Formula & Space group & Case & Method & Remark & Formation energy from the elements [eV per atom] \\
\hline
Hf4NbMoN6 & Amm2 & - & rev-vdW-DF2 & doubtful: it includes the strain energy of another functional's geometry & -1.67 \\
SiGeS4 & P1 & - & HSE06 hybrid DFT & - & -0.53 \\
AgTi7 & Fm-3m & - & DFT (PBEsol) & - & 0.08 \\
FeCoIn & P3m1 & - & PET-OMat-S (machine-learned potential) & - & 0.17 \\
TiTaNb & P3m1 & - & MS1 & - & 0.02 \\
Mn2MoN & P-6m2 & - & HSE06 hybrid DFT & doubtful: it includes the strain energy of another functional's geometry & 0.62 \\
Sr$_{4}$In$_{2}$N & I4$_{1}$/amd & - & r2SCAN meta-GGA & - & -0.66 \\
ordered Mg$_{0.25}$Hg$_{0.75}$S & R3m & - & DFT (PBEsol) & - & -0.48 \\
WNi$_{2}$Si$_{2}$ & I4/mmm & - & DFT (PBEsol) & - & -0.29 \\
ZrS & F-43m & - & RPA@r2SCAN & doubtful: it includes the strain energy of another functional's geometry & -1.08 \\
W$_{4}$GeC & P2/c & - & DFT (PBEsol) & - & 0.40 \\
Nb10Cr & C2/m & - & HSE06 hybrid DFT & - & 0.13 \\
TaW7 & Cmmm & - & HSE06 hybrid DFT & - & -0.06 \\
Sr$_{2}$BiTaO$_{6}$ & Fm-3m & - & MS0 & - & -2.55 \\
Cs$_{2}$NbBr$_{6}$ & C2/m & - & r2SCAN meta-GGA & - & -1.68 \\
CuAgN$_{2}$C$_{2}$O$_{2}$ & P-1 & ordered, space group P-1, 100% unlike pairs & r2SCAN+D3(BJ) & - & 0.31 \\
Sc$_{4}$Au$_{3}$Zn & P4/mmm & - & BEEF-vdW & - & -0.66 \\
La$_{2}$Co$_{4}$SiGeN$_{2}$ & Amm2 & FM state & BEEF-vdW & doubtful: it includes the strain energy of another functional's geometry & -0.62 \\
Y$_{4}$ScP$_{5}$ & I4/m & - & PET-OMat-S (machine-learned potential) & - & -1.61 \\
V$_{2}$Pd$_{3}$Au$_{3}$ & Fmmm & - & DFT (PBEsol) & - & -0.09 \\
TiCo3Pt5 & Imm2 & - & DFT (PBEsol) & - & -0.34 \\
Ca2Cu2LaScSe6 & Pm & - & r2SCAN meta-GGA & - & -1.68 \\
FeCo$_{3}$Ni$_{12}$ & P4/mmm & - & DFT (PBEsol) & - & -0.01 \\
Mn6CN2 & P-31m & - & DFT (PBEsol) & - & -0.34 \\